{"compound": "CaZrO3", "space_group": "#8", "system": "-0.8% biaxial strain in the (010) plane", "method": "r2SCAN", "energy relative to the unstrained cell [meV/atom]": 0.985, "mean in-plane stress, positive in tension [GPa]": -1.429}
{"compound": "InGa2N3", "space_group": "#8", "method": "HSE06@PBE", "calculated band gap [eV]": 1.68}
{"compound": "HfO2", "space_group": "Pca21", "method": "MACE-MPA-0 (machine-learned potential)", "energy relative to the P21/c structure [meV/atom]": 24.62}
{"compound": "TiSi2NbC4", "space_group": "P3m1", "system": "-1.6% biaxial strain in the (0001) plane", "method": "PBEsol", "density of states within about 0.2 eV of the Fermi level [states/eV per atom]": 0.318, "energy relative to the unstrained cell [meV/atom]": 8.271, "mean in-plane stress, positive in tension [GPa]": -7.005}